Calculated properties

1. Nb2Ir2In (100) surface (space group No. 127), 3.8 Å slab: DFT-r2SCAN theoretical energy gap 0.00 eV
2. α-WB (100) surface, 6.2 Å slab: r2SCAN+SOC (remark: doubtful: it includes the strain energy of another functional's geometry) surface energy γ 3.72 J/m^2
3. Ge3PO4F3 (space group No. 1), F_i[0], vs. pure elements, 33 atoms/cell: PBEsol+D3(BJ) (remark: doubtful: it includes the strain energy of another functional's geometry) formation enthalpy -1.91 eV
4. Zr2TiZn3, thin (101)-oriented layer, thickness ≈ 12 Å, indexed as {310} in the underlying cubic cell, Cu substituted for the outermost Zn: DFT-PBEsol (remark: doubtful: the cells may be in different spin or electronic states, so their differences needn't come from the stated change) electronic density of states near the Fermi level (within about 0.2 eV) 0.877 states/eV per atom
5. Cu2ZnSiS2Te2 (space group Fmm2): DFT-r2SCAN strong-absorption onset (α = 10 μm⁻¹) 2.195 eV, R(589 nm) 30.32 %, real part of the complex refractive index at 589 nm 3.411, extinction coefficient at 589 nm 0.352, real part of the complex refractive index at 193 nm 2.089, extinction coefficient at 193 nm 1.863
6. LiMgInO3 (010) surface (space group No. 44), 10.7 Å slab: DFT-r2SCAN surface energy γ 1.02 J/m^2
7. Sc2Rh3Ga (10-10) surface (space group No. 164), 11.4 Å slab: DFT-r2SCAN workfunction 3.80 eV
8. VIrGa (10-10) surface (space group No. 189), 12.4 Å slab: DFT-r2SCAN average distance from each atom to its closest neighbor 2.514 Å, distance between the top and bottom atomic planes of the slab 10.66 Å, shortest interatomic distance 2.431 Å
9. Pb4Se3Te (space group Fmmm): DFT-PBEsol heat of formation -0.48 eV atom⁻¹
10. In7HgP4As4 (space group No. 1), intermediate pair configuration: r2SCAN-L (remark: doubtful: it includes the strain energy of another functional's geometry) E_int of the pair (< 0 for attraction) 0.077 eV
11. MgNi4Ag4 (space group No. 139): DFT-r2SCAN heat of formation 0.14 eV atom⁻¹
12. Ca2Ir4ZnP3 (space group No. 115): r2SCAN+SOC electronic density of states near the Fermi level (within about 0.4 eV) 0.362 states/eV per atom